Simulation summary

amorphous InGaZnO4, In atom (bonded to 6 O at 2.04 to 2.61 Å), defect-free, quenched sample 5 by DFT-r2SCAN (remark: such values missed their lab check, which had only other elements; a learned potential made the glass; the sign means little, as η is near 1) → quadrupole coupling C_Q of ¹¹⁵In -268 MHz, field-gradient asymmetry η 0.96
amorphous SiO2 surface bearing 4.1 OH groups per nm², MoOCl4 adsorbed on a full inhibitor layer of acetic acid (bound by AcOH + OH* → C2H3O2* + H2O; 3.4 per nm²), surface cell area 1.45 nm² by transition-state theory on HSE06-D3(BJ)//r2SCAN+rVV10 (remark: not checked against measurements; one patch of a glass that a learned potential made; the slab has a lower form; with estimated vibrations) → Arrhenius activation energy of molecular desorption (400 °C) 1.09 eV, log10 of the rate constant of molecular desorption in s⁻¹ (250 °C) 7.6, log10 of the rate constant of molecular desorption in s⁻¹ (400 °C) 10.0, log10 of the rate constant of molecular desorption in s⁻¹ (550 °C) 11.4